L12 Ni$_{3}$Pd by r²SCAN => Bader partial charge averaged over Ni sites 0.13 e, Bader partial charge averaged over Pd sites -0.40 e
Sr$_{4}$Nb$_{3}$O$_{10}$(PO$_{4}$) (P1, no. 1) by r²SCAN => Bader partial charge averaged over Sr sites 1.67 e, Bader partial charge averaged over Nb sites 2.82 e, Bader partial charge averaged over P sites 3.86 e, Bader partial charge averaged over O sites -1.36 e
ScMg2ZrCu2Au2 (P-4m2) by r²SCAN => Bader partial charge averaged over Sc sites 1.59 e, Bader partial charge averaged over Mg sites 1.58 e, Bader partial charge averaged over Zr sites 1.58 e, Bader partial charge averaged over Cu sites -1.03 e, Bader partial charge averaged over Au sites -2.13 e
Rb$_{2}$La$_{2}$PaSe$_{6}$ (C2/m, no. 12) by r2SCAN+rVV10 => Bader partial charge averaged over Rb sites 0.81 e, Bader partial charge averaged over La sites 1.85 e, Bader partial charge averaged over Pa sites 2.12 e, Bader partial charge averaged over Se sites -1.24 e
MgAu$_{3}$Ge (P-1, no. 2) by r²SCAN => Bader partial charge averaged over Mg sites 1.64 e, Bader partial charge averaged over Au sites -0.66 e, Bader partial charge averaged over Ge sites 0.32 e
monoclinic AuY6Te3Se2 (C2/m) by r2SCAN+rVV10 => Bader partial charge averaged over Y sites 1.72 e, Bader partial charge averaged over Au sites -2.70 e, Bader partial charge averaged over Te sites -1.48 e, Bader partial charge averaged over Se sites -1.60 e
MgTi$_{2}$Ga$_{2}$ (P4/mbm, no. 127) by r²SCAN => Bader partial charge averaged over Mg sites 1.49 e, Bader partial charge averaged over Ti sites 1.05 e, Bader partial charge averaged over Ga sites -1.79 e
Ti$_{2}$Cr$_{3}$Mn (R-3m, no. 166) by r²SCAN => Bader partial charge averaged over Ti sites 1.29 e, Bader partial charge averaged over Cr sites -0.54 e, Bader partial charge averaged over Mn sites -0.96 e
Y$_{6}$BSe$_{5}$ (C2/m, no. 12) by r²SCAN => Bader partial charge averaged over Y sites 1.72 e, Bader partial charge averaged over B sites -2.58 e, Bader partial charge averaged over Se sites -1.55 e
Pd$_{6}$BiSb (Pmma, no. 51) by r²SCAN => Bader partial charge averaged over Pd sites -0.20 e, Bader partial charge averaged over Bi sites 0.64 e, Bader partial charge averaged over Sb sites 0.56 e
FeSb2O4 (P42/mbc) by r2SCAN+U => Bader partial charge averaged over Fe sites 1.49 e, Bader partial charge averaged over Sb sites 1.89 e, Bader partial charge averaged over O sites -1.32 e
Na2ZnSiO4 (Pc) by r²SCAN => Bader partial charge averaged over Na sites 0.88 e, Bader partial charge averaged over Zn sites 1.31 e, Bader partial charge averaged over Si sites 3.30 e, Bader partial charge averaged over O sites -1.59 e
C$_{16}$H$_{28}$N$_{10}$O$_{10}$Zn (P-1, no. 2) by r2SCAN+rVV10 => Bader partial charge averaged over Zn sites 1.42 e, Bader partial charge averaged over C sites 0.65 e, Bader partial charge averaged over O sites -1.28 e, Bader partial charge averaged over N sites -0.86 e, Bader partial charge averaged over H sites 0.34 e
Na$_{2}$AgSbCl$_{8}$ (P2/m, no. 10) by r2SCAN+rVV10 => Bader partial charge averaged over Na sites 0.89 e, Bader partial charge averaged over Ag sites 0.60 e, Bader partial charge averaged over Sb sites 2.35 e, Bader partial charge averaged over Cl sites -0.59 e
Fr2AlTe3O12 (R-3m) by r²SCAN => Bader partial charge averaged over Fr sites 0.92 e, Bader partial charge averaged over Al sites 2.62 e, Bader partial charge averaged over Te sites 3.49 e, Bader partial charge averaged over O sites -1.25 e
AlNS$_{2}$Cl$_{4}$ (Pnma, no. 62) by r2SCAN+rVV10 => Bader partial charge averaged over Al sites 2.46 e, Bader partial charge averaged over N sites -1.53 e, Bader partial charge averaged over S sites 1.14 e, Bader partial charge averaged over Cl sites -0.80 e